According to DFT-HSE06, Ge on Si's site next to interstitial Li in diamond cubic Si (Fd-3m) (remark: shallow levels aren't counted) has an only stable defect charge of 1 e.

At the DFT-HSE06 level, Al on Ge's site next to B on Ge's site in diamond-cubic Ge (Fd-3m) (remark: shallow levels aren't counted) shows an only stable defect charge of -2 e.